DFT results

molybdenum disilicide (MoSi2) [#139], self-supporting film (orientation (110), thickness 2.94 nm), 13 atomic layers, with 5.6 F atoms/nm² adsorbed in an ordered layer on the top face by PBEsol on rescaled r2SCAN geometries (remark: this method missed its lab check on elements' work functions) => work function (mean of the top and bottom faces) 4.91 eV